First-principles data

Q: What does r²SCAN ΔSCF on r²SCAN+rVV10 geometries give for a surface Al atom (bonded to F and 3 N; 1.7 Å below the adsorbate-free surface's top heavy atom; one of 2 alike) beside intact adsorbed TiCl4 on F-covered AlN(0001) (3 F per 4 topmost Al) (coverage 1.00 per nm²) (remark: its lab check passed, but had no case like this; the slab has an unscreened polarization field; the slab's own field lowers the top's lines by roughly 0.55 eV against the substrate's; its calibration, in a metal, may not carry over; a bond of the surface opens)?
A: The E$_B$(Al 2p3/2) (adsorbate-free surface E$_{vac}$ = 0, calibrated to one experimental line) is 79.74 eV.

Q: What does RPBE ΔSCF on r²SCAN+rVV10 geometries give for a surface Al atom (bonded to 7 Al, and to Cl and Ta of the adsorbate; 0.3 Å above the adsorbate-free surface's top heavy atom) beside intact adsorbed TaCl5 on bare Al(111) (coverage 0.91 per nm²) (remark: its lab check passed, but had no case like this)?
A: The Al 2p3/2 core-level binding energy (CLBE, Fermi-level reference, aligned to one measured peak) is 73.14 eV and the aluminum 2p3/2 core-electron binding energy shift (ΔCEBE) from the same level in the substrate is 0.50 eV.

Task: estimate the PBEsol ΔSCF on r²SCAN+rVV10 geometries result for a surface Al atom (bonded to 3 O, and to C of the adsorbate; level with the adsorbate-free surface's top heavy atom) beside reacted SiMe3(NMe2) (split into C4H12NSi (on Al and O) and CH3 (on Al)) on bare a-Al$_2$O$_3$ (coverage 0.90 per nm²) (remark: its lab check passed, but had no case like this; one small patch, and a learned potential made the glass; its calibration, in a metal, may not carry over; other products may be lower).
Answer: E$_B$(Al 2p3/2) (adsorbate-free surface E$_{vac}$ = 0, calibrated to one experimental line) 78.83 eV